formula & space group & case & lab value & functional & result \\
\hline
NbMo3Se8 & Pmm2 & - & - & DFT-r2SCAN & density of states within about 0.4 eV of the Fermi energy 0.257 states/eV per atom \\
Ti2SnMoS8 & C2/m & - & - & LAK & density of states within about 0.4 eV of the Fermi energy 0.377 states/eV per atom \\
Pb3Ta3C4Ge2 & P3m1 & - & - & rev-vdW-DF2 & density of states within about 0.4 eV of the Fermi energy 0.452 states/eV per atom \\
Y2Sc2AlInP6 & P2/m & - & - & DFT-PBEsol & density of states within about 0.4 eV of the Fermi energy 0.200 states/eV per atom \\
Sn2Re2SeTe7 & P3m1 & - & - & r2SCAN+rVV10 & density of states within about 0.4 eV of the Fermi energy 0.602 states/eV per atom \\
Ga4Al2N3As3 & P3m1 & -3% biaxial strain in the (0001) plane & - & MS2 & density of states within about 0.4 eV of the Fermi energy 0.094 states/eV per atom \\
Ti3AlC2 & P63/mmc & +2% uniaxial strain along [11-20] & - & DFT (LDA) & density of states within about 0.4 eV of the Fermi energy 0.328 states/eV per atom \\
Mg2Cu & Fddd & +1% uniaxial strain along [010] & - & DFT-r2SCAN & density of states within about 0.4 eV of the Fermi energy 0.316 states/eV per atom; strain energy Es 0.418 meV per atom; longitudinal stress in uniaxial tension (+) or compression (−) 1.005 GPa \\
W2TiVO8 & Cm & - & - & DFT (LDA) & density of states within about 0.4 eV of the Fermi energy 0.318 states/eV per atom \\
MoAl12 & Im-3 & - & - & DFT-PBE & density of states within about 0.4 eV of the Fermi energy 0.317 states/eV per atom \\
Mn3AlC & Pm-3m & spins ferromagnetic & Mn3AlC (perovskite type, Pm-3m): ordered moment 1.25 μB (for Mn) & DFT-PBEsol & density of states within about 0.4 eV of the Fermi energy 0.850 states/eV per atom; electron spin polarization in an energy window around EF -26.17 %; largest atomic spin magnetic moment 1.277 μB \\
Ti3O5 & C2/m & +1% biaxial strain in the (100) plane, other dimensions held & - & SCAN & density of states within about 0.4 eV of the Fermi energy 0.407 states/eV per atom \\